TiNbNi2Zn2 (space group P-3m1), -0.75% isotropic strain within the (0001) plane
functional: HLE17
D(E) averaged from about 0.2 eV below to about 0.2 eV above E_F: 0.647 states/eV per atom

Ba4Hf3O10 (space group I4/mmm), -2% uniaxial strain along [001]
functional: GGA-PBEsol
atomic volume: 14.9 Å^3/atom

Zr10CrW (space group P-1)
functional: GGA-PBEsol
atomic volume: 20.6 Å^3/atom

CsCl-type CoSi, [001] axis strained uniaxially by +0.8%
functional: r²SCAN
ρ_calc: 6.838 g/cm3
average nearest-neighbour interatomic distance: 2.394 angstrom
shortest Co–neighbor distance in the first coordination shell: 2.394 angstrom
longest Co–neighbour distance in the first coordination sphere: 2.394 angstrom
average transverse strain: -0.268 %
experiment: unstrained CoSi (P213): density = 6.582 g/cm³ (X-ray)

SiAsH6F (space group R3m)
functional: PET-OMat-S+D3(BJ) (machine-learned potential)
atomic volume: 14.9 Å^3/atom

La2GeBr2 (space group P-3m1), +1.12% shear strain between [1-100] and [11-20]
functional: PBEsol+D3(BJ)
remark: doubtful: the gap is so narrow that the bands may be inverted
hole effective mass m_h* harmonically averaged over directions: 0.867 m_e

LaPt4ZnGa2 (space group R-3m)
functional: vdW-DF2
atomic volume: 20.0 Å^3/atom

Hg2SiSe4 (space group I-42m), keeping the Hg2SiS4 lattice
functional: HSE06
calculated bandgap: 1.87 eV

ordered Cd0.4Hg0.6Te (space group I-4m2)
functional: GGA-PBEsol
a-axis lattice constant: 4.620 angstrom
unit-cell edge length c: 32.31 angstrom
ρ_calc: 7.053 g/cm3
average nearest-neighbour interatomic distance: 2.817 angstrom

RbAlSe2O8 (space group P-3m1), at 8 GPa
functional: r²SCAN
calculated minimum direct band gap: 4.098 eV

AgAl2S4 (space group P-42m), +1.5% isotropic strain within the (001) plane
functional: BLYP
D(E) averaged from about 0.2 eV below to about 0.2 eV above E_F: 0.769 states/eV per atom
strain energy E_s: 2.429 meV/atom
average in-plane stress (tensile positive): 1.076 GPa

HfTi2GeO8 (space group Cmmm), keeping the HfSn2GeO8 lattice
functional: HSE06
calculated minimum direct band gap: 3.230 eV

SmNi2Sb2 (space group I4/mmm)
functional: GGA-PBEsol
remark: not the ground state
atomic volume: 19.7 Å^3/atom

LaCdIn2Al4 (space group P4/mmm), [110] axis strained uniaxially by +3%
functional: r²SCAN
atomic volume: 23.4 Å^3/atom

RbCaSbBr6 (space group P-31c)
functional: GGA-PBEsol
remark: doubtful
conduction-band effective mass: 3.80 m_e

TiTe3 (space group P4/mmm), -1% isotropic strain within the (110) plane
functional: SCAN+rVV10
total magnetic moment per atom: 0.52 μB/atom